{"formula": "tin-doped HfO₂, monoclinic P21/c polymorph, 25% cation-site doping", "case": "fully relaxed, single Hf₂₄Sn₈O₆₄ SQS", "xc": "GGA-PBEsol", "remark": "not checked against measurements", "theoretical VBM–CBM gap (counting any defect levels) [eV]": 3.08}
{"formula": "yttrium-doped wurtzite Al₀.₇₅Sc₀.₂₅N (16.7% of cation sites)", "case": "(0001) film, εxx = εyy = -3%, single SQS cell (Al₂₈Sc₁₂Y₈N₄₈)", "xc": "GGA-PBEsol", "remark": "the same calculation in HSE06 missed its lab check", "theoretical VBM–CBM gap (counting any defect levels) [eV]": 3.01}
{"formula": "vacancy-compensated Ge-doped zinc-blende AlN (Ge on 6.25% and vacancies on 2.08% of cation sites)", "case": "fully relaxed, single Al₄₄Ge₃N₄₈ SQS", "xc": "HSE06 on r2SCAN+rVV10 geometries", "remark": "not checked against measurements", "E − Ewz [meV per formula unit]": 53.8}
{"formula": "scandium trialuminide", "sg": "Pm3̄m", "case": "tungsten diffusion by exchange with a vacancy, substitutional on the Al site, paired with V_Al", "xc": "r²SCAN", "Bader charge of W in the lowest-energy configuration [e]": -2.06, "magnetic moment of the tungsten atom in the minimum-energy configuration [μ_B]": 0.0, "ground-state relaxation volume [Å^3]": 1.2, "shortest W–Al interatomic distance in the most stable configuration [Å]": 2.77, "shortest W–Sc interatomic distance in the most stable configuration [Å]": 2.88}
{"formula": "amorphous Si2N2O", "case": "reaction Si-O + HCl → Si-Cl + H-O of one molecule with one Si-O bond, at one 1.63 Å bond picked for a low transition state and for a low product, with the attacked Si bonded to 3 O and 1 N, and the leaving O to 2 Si at an angle of 120° to the bond, with the molecule beside it, before it reacts", "xc": "r2SCAN+rVV10", "remark": "a learned potential made the glass", "distance of the departing oxygen atom from the attacked silicon atom [Å]": 1.62, "distance between the attacked Si and the Cl of the molecule [Å]": 3.28, "distance d(Cl–H) between the molecule's Cl and the H being transferred [Å]": 1.32, "distance between the leaving-group oxygen and the transferring hydrogen [Å]": 2.91}
{"formula": "HZO", "sg": "Pc", "case": "complex of yttrium incorporated on the zirconium sublattice and hydrogen in an interstitial position, polar orthorhombic phase, Hf and Zr in alternate (001) planes, charge -2, C1 symmetry, local vibrational mode: the 2nd highest of 3", "xc": "r²SCAN", "wave number within the harmonic approximation [1/cm]": 1236, "ω_harm (96-site cell, 1 k-point) [1/cm]": 1254, "harmonic frequency with the defect's H replaced by D [1/cm]": 898}
{"formula": "aluminum nitride", "sg": "P6₃mc", "case": "cleavage along the (101̄0) plane, hexagonal wurtzite", "xc": "r²SCAN", "remark": "this method missed its lab check; leaves out plastic flow and lattice trapping", "lowest mode-I Griffith critical stress intensity KG among all crack-front directions [MPa m^0.5]": 1.32, "Griffith fracture toughness K_Ic (max. over crack front orientations) [MPa m^0.5]": 1.33}
{"formula": "silicon carbide", "sg": "P6₃mc", "case": "SSSF (4,2) on (0001), 6H polytype, Zhdanov notation read towards the Si face, 2% biaxial compressive strain in the plane", "xc": "HSE06 on r2SCAN geometries", "electron potential-energy step across the fault, towards the cation face [eV]": 0.000}
{"formula": "β-Si₃N₄ (0001) facet functionalized with OH at 6.0/nm² and NH at 6.0/nm²", "case": "surface O atom (bonded to Si, and to Hf of the adsorbate; accepting an H bond from N; level with the adsorbate-free surface's top heavy atom) beside the adsorbed product of the step O-H* + Hf(NMe2)4 → O-Hf(NMe2)3* + HNMe2, θ = 0.67 nm⁻²", "xc": "r2SCAN on r2SCAN+rVV10 geometries", "remark": "the surface is metastable, as it has a lower form; the product may have lower forms", "Q_Bader of O (ground state) [e]": -1.52, "Bader charge of O with the core hole (hole charge included) [e]": -0.88}
{"formula": "In- and Nb-codoped o-ZrO₂ (Pca2₁), In at 12.5% and Nb at 12.5% of the cation sublattice", "case": "fully relaxed, single Zr₂₄In₄Nb₄O₆₄ SQS", "xc": "LDA", "remark": "not checked against measurements", "Hill bulk modulus, BH [GPa]": 204, "GH [GPa]": 102}
{"formula": "the reaction CH3OH* → CH3* + OH* on Al-terminated Al3Ta(110)", "xc": "r2SCAN+rVV10//rev-vdW-DF2", "remark": "the same calculation in rev-vdW-DF2 missed its lab check; a structure isn't fully relaxed; the program warned about an electronic state", "ETS − EIS, with the adsorbed reactant as initial state [eV]": 0.88, "apparent activation energy relative to the gas-phase reactant [eV]": 0.05}
{"formula": "amorphous HfO₂ with 6.7 F/nm²", "case": "reaction Hf(HCOO)* + 3 F* → Hf vacancy + HfF3(HCOO)(g) at a top Hf atom (originally bonded to 5 F and 1 O), surface area of 1.19 nm² per cell", "xc": "r2SCAN+rVV10", "remark": "not checked against measurements; one patch of a glass that a learned potential made; the surface is metastable, as it has a lower form", "E_des(etch product) [eV]": 4.69}
{"formula": "C–Ba pair (neutral atoms, isolated)", "case": "lowest state found, referenced to the free atoms", "xc": "scalar-relativistic Hartree-Fock", "remark": "not checked against measurements", "E_int at R = 1 Å [eV]": 67.95, "E_int at R = 1.1 Å [eV]": 42.85, "E_int at R = 1.2 Å [eV]": 26.84, "E_int at R = 1.3 Å [eV]": 16.87, "E_int at R = 1.4 Å [eV]": 10.71, "E_int at R = 1.5 Å [eV]": 6.877}
{"formula": "calcium-doped wurtzite ZnO (25% of cation sites)", "case": "(0001) film, εxx = εyy = 0%, single SQS cell (Zn₃₆Ca₁₂O₄₈)", "xc": "r2SCAN+rVV10", "remark": "this method missed its lab check", "basal-plane high-frequency permittivity ε∞,11, 3 ∥ c": 3.94, "ε∞ parallel to c": 3.95}
{"formula": "amorphous InGaZnO4 (cooled at 3 K/ps)", "case": "24 Ga atoms, defect-free, quenched sample 2", "xc": "LAK on r2SCAN geometries", "remark": "such values missed their lab check; a learned potential made the glass", "mean absolute ⁷¹Ga quadrupolar coupling constant C_Q over all sites [MHz]": 17.6, "mean absolute ⁷¹Ga C_Q of the 21 GaO4 sites [MHz]": 17.2, "mean absolute ⁷¹Ga C_Q of the 3 GaO5 sites [MHz]": 20.3}
{"formula": "second intermediate in the aqueous cleavage of the Si-N bond of Si(NH2)2F-NH2 (a cluster model of silicon nitride) by acid hydrolysis with H3O⁺", "case": "3 further explicit waters, etchant at 1 mol/L, associative path; at this point: adduct", "xc": "ωB97M-V/SMD//B3LYP-D4", "Si-N WBO (bond to leaving group)": 0.45, "IAO-derived charge of the silicon center [e]": 1.82, "IAO atomic charge on the departing N atom [e]": -0.77, "Si–O Wiberg index for the newly created bond": 0.45}
{"formula": "near-interface V_O, amorphous HfO₂ on 1L MoS₂", "case": "distance to interface 1 = 5.2 Å, in a-HfO₂, Hf coordination number 4", "xc": "TASK", "remark": "one site in one model; one charge is only metastable; a nearby site is lower; a lower state of another sort isn't counted; not converged with the cell's size; a lower structure may be missing; the same calculation in HSE06 missed its lab check", "Et − EV (+2/+1, ML MoS₂) [eV]": 3.31, "Et − EV (+2/0, ML MoS₂) [eV]": 2.97}
{"formula": "Zn-doped rocksalt GaN with 12.5% cation substitution and charge-compensating vacancies on 4.17% of the nitrogen sites", "case": "fully relaxed, single Ga₄₂Zn₆N₄₆ SQS", "xc": "r2SCAN+rVV10", "remark": "this method missed its lab check", "E − Ewz [meV per formula unit]": 749.1}
{"formula": "a-Al₂O₃ functionalized with OH at 7.2 groups/nm²", "case": "F atom (bonded to Si; accepting an H bond from O; one of 2 alike) of intact adsorbed SiF2, θ = 0.90 nm⁻²", "xc": "r2SCAN on r2SCAN+rVV10 geometries", "remark": "one small patch, and a learned potential made the glass; the surface is metastable, as it has a lower form; a bond of the surface opens", "Q_Bader of F (ground state) [e]": -0.88, "Bader charge of F with the core hole (hole charge included) [e]": -0.06, "extra electrons in the adsorbate's Bader volumes with the core hole relative to the ground state (overestimate of charge transfer)": 0.12, "range (max − min) of F 1s shifts over like atoms in the initial-state approximation [eV]": 0.20}
{"formula": "amorphous In-Ga-Zn oxide (In:Ga:Zn = 4:1:1)", "case": "O atom (bonded to 2 In and 2 Ga at 1.93 to 2.18 Å), defect-free, quenched sample 3", "xc": "r2SCAN with semicore states", "remark": "such values missed their lab check; a learned potential made the glass", "¹⁷O C_Q [MHz]": -3.39}
{"formula": "Au", "sg": "Fm-3m", "case": "Zr on Au's site next to a vacancy of Au, in the lowest form on its migration path", "xc": "r²SCAN", "remark": "the same calculation in PBEsol missed its lab check", "lowest principal elastic dipole moment (positive sign: defect expands the lattice) [eV]": -4.1, "P2, elastic dipole tensor eigenvalue with P1 ≤ P2 ≤ P3 (positive for expansion) [eV]": -3.8, "largest principal value of the elastic dipole tensor (positive for lattice expansion) [eV]": -3.8}
{"formula": "transition state in the aqueous cleavage of the Si-O bond of Si(CH3)3-OSi(OH)3 (a cluster model of a silylated oxide or low-k film) by NH2OH (by its O)", "case": "3 further explicit waters, etchant at 1 mol/L, direct path with no adduct; at this point: Si-O forms and Si-O breaks", "xc": "B3LYP-D4/C-PCM", "d(Si–O) for the bond to the leaving group [Å]": 2.686, "imaginary-mode frequency νi (magnitude) [1/cm]": 72, "internuclear distance of the nascent Si–O bond [Å]": 1.806, "∠(incoming group···central atom–leaving group) [°]": 176}
{"formula": "amorphous SiO₂ with 4.1 OH per 100 Å² of surface", "case": "diethyl disulfide adsorbed, A = 1.45 nm² per cell", "xc": "r2SCAN+rVV10", "remark": "one patch of a glass that a learned potential made; the slab has a lower form", "change in surface dipole moment per simulation cell upon adsorption (positive when its positive end faces outward) [e Å]": 0.05, "adsorption-energy ZPE correction [eV]": 0.03, "harmonic adsorption entropy at 250 °C and 1 bar [J/(mol K)]": -169}
{"formula": "P–Sb pair (neutral atoms, isolated)", "case": "lowest state found, referenced to the free atoms", "xc": "scalar-relativistic PBE0", "remark": "not checked against measurements", "E_int at R = 2.2 Å [eV]": -3.423}
{"formula": "adsorbate-free Ru (0001) facet", "case": "O atom (in CO; bonded to C) of reacted CoCp(CO)2 (split into C6H5CoO (on Ru) and CO (on Ru)), θ = 0.99 nm⁻²", "xc": "r2SCAN+rVV10", "remark": "other products may be lower", "length of the O–C bond [Å]": 1.16, "z coordinate relative to the highest non-hydrogen atom of the slab without adsorbate [Å]": 3.1}
{"formula": "gas-phase reaction Y(dmamp)3 → Y(dmamp)2 + dmamp", "case": "dmamp: 1-dimethylamino-2-methyl-2-propoxo", "xc": "a collision-limit estimate on PBE0-D3(BJ)", "remark": "not checked against measurements; the functionals disagree widely", "upper limit of log10 k∞ (k∞ in s⁻¹) at 200 °C": -33.4, "upper limit of log10 k∞ (k∞ in s⁻¹) at 300 °C": -23.8, "upper limit of log10 k∞ (k∞ in s⁻¹) at 400 °C": -17.0}
{"formula": "Cu", "sg": "Fm-3m", "case": "step along [010] on the (100) surface, unreconstructed, one layer high, from the vicinal (701) surface with terraces 12.5 Å wide", "xc": "GGA-PBEsol", "reduction in step energy per period due to relaxation [meV]": 58, "total coordination deficit per step period relative to the terraces (r_cut = 3.03 Å)": 2, "period along the step edge [Å]": 3.57, "height difference between adjacent terraces [Å]": 1.78}
{"formula": "otherwise hydrogen-terminated Si(001)-2×1 surface", "case": "reaction SnCl2(g) → SnCl2* (addition to dangling bonds; the Sn atom bridges the two sites) at the two atoms of one dimer (bare Si and bare Si), in-plane supercell area of 2.36 nm²", "xc": "rev-vdW-DF2//r2SCAN+rVV10", "remark": "not checked against measurements; one of the step's bonds has already formed", "reactant Ead (negative for exothermic adsorption) [eV]": -1.34}
{"formula": "Hf-alloyed SrTiO₃ perovskite with 1 Hf on the Ti sublattice per 4 formula units", "case": "P1 phase, (110) film, biaxial strain of -2%", "xc": "r2SCAN+rVV10", "remark": "not checked against measurements; for one orientation of the dopants", "strain energy relative to the unstrained cell [meV per formula unit]": 63.8, "average in-plane normal stress (positive in tension) [GPa]": -7.3}
{"formula": "gaseous Zn4(dmae)4(Me)4 in the saturated vapor over solid Zn4(dmae)4(Me)4", "case": "molecular solid crystallizing in P42/n, primitive cell containing 2 formula units", "xc": "r2SCAN+rVV10//rev-vdW-DF2", "remark": "the same calculation in rev-vdW-DF2 missed its lab check on differences between like compounds; melting and decomposition are ignored", "equilibrium mole fraction at the temperature corresponding to a vapor pressure of 1 mmHg": 0.53}
{"formula": "slab of Ge(110) whose top-layer atoms are each capped with one H", "case": "etch step (*Ge)(*GeH)2GeH + NH3(g) → (*Ge)(*GeH)GeH(NH2) + *GeH2 (NH3 breaking the Ge-Ge chain bond), simulation cell of 1.36 nm²", "xc": "r2SCAN+rVV10", "ΔE_ZPE, adsorbed reactant to TS [eV]": -0.10, "zero-point correction to the barrier measured from the separated reactants [eV]": -0.07, "zero-point vibrational energy (ZPVE) correction to the pre-reaction adsorption energy [eV]": 0.04, "ΔE_ZPE for forming the product from the separated reactants [eV]": -0.01}
{"formula": "gas-phase dissociative electron attachment e⁻ + Si(nBu)Cl2 → SiCl2 + nBu⁻", "xc": "CCSD(T)//ωB97X-D3(BJ)", "remark": "not checked against measurements", "thermodynamic threshold energy at 0 K [eV]": 1.90}